Calculations on Al1 Ir2 Zn1 [P4/mmm] with RPA@r2SCAN yield an energy relative to the Fm-3m order of 20.97 meV/atom.

Calculations on TaV3B4 [P-1] with BEEF-vdW (remark: doubtful: it includes the strain energy of another functional's geometry) yield an energy relative to the Cm order of 2.088 meV/atom.

With PET-MAD-S 1.6 (machine-learned potential), we obtain for KYIn2Cl6 [R3] (R3 order with 60% unlike pairs) a volume of 33.4 Å³ per atom.

With r²SCAN, we obtain for Al2 Ga1 Te3 [C2/m] a theoretical band gap of 1.70 eV.

With PET-OMat-S (machine-learned potential), we obtain for Co1 O1 Te1 [P4/nmm] (remark: doubtful: it relaxed to a cell whose proportions differ from the given one's by over 8%) a bulk modulus of 47 GPa.

With HSE06+D3(BJ), we obtain for N2 O1 Se3 [Cc] a theoretical smallest direct gap of 2.396 eV.

Calculations on Cd2 Cu1 Ga1 S4 [I-42m] (-1.5% [001] uniaxial strain) with r²SCAN yield a theoretical band gap of 1.00 eV.

Calculations on PtNi2Ge4 [R-3m] with HSE06 yield a theoretical band gap of 0.00 eV.

With OFR2, we obtain for U2Fe3Si [P63/mmc] a density of states within about 0.4 eV of the Fermi level of 1.470 states/eV per atom.

With PBEsol, we obtain for Ni3 Pt4 Si4 V1 [Pm] a density of states within about 0.4 eV of the Fermi level of 0.595 states/eV per atom.

With PET-OMat-S (machine-learned potential), we obtain for MoCr2AlC2 [P63/mmc] a lowest optical phonon at the zone centre (negative if imaginary) of 52.46 cm⁻¹.

With r2SCAN+D3(BJ), we obtain for Li4H16As3PC4O12 [P1] (remark: doubtful: the cell isn't fully relaxed) a volume of 10.2 Å³ per atom.

With r2SCAN+D3(BJ), we obtain for As1 Se1 [P21/c] (2 GPa) a mean electron effective mass of 0.52 electron masses.

With SCAN, we obtain for cubic K2OsBr6 (+2% [111] uniaxial strain) a net magnetic moment of 0.22 μB per atom.

With vdW-DF-cx, we obtain for Cd1 Cl6 Cs1 Ir1 [P312] an elastic constant C33 of 23.00 GPa, an elastic constant C44 of 8.39 GPa, a Poisson's ratio (Hill average) of 0.357, a longitudinal speed of sound in a polycrystal of 2.807 km/s, a transverse speed of sound in a polycrystal of 1.324 km/s and an elastic Debye temperature of 141.5 K.

Calculations on Cr1 Te2 [C2/m] with PBEsol+DMFT yield a largest lasting moment of a d shell in the paramagnet of 3.052 μB and a largest instantaneous moment of a d shell of 3.333 μB.